Computed values

aqueous [In(C2H3O3)(H2O)4]²⁺ (octahedral, singlet, ligand bound by 1 alcohol OH and 1 carboxyl O, protonated at coordinated alcohol O; ligand, in any protonation state: glycolate) was studied in ωB97M-V/SMD//B3LYP-D4 with 12 explicit outer waters, where its total intrinsic atomic orbital charge on the outer waters equals 0.74 e.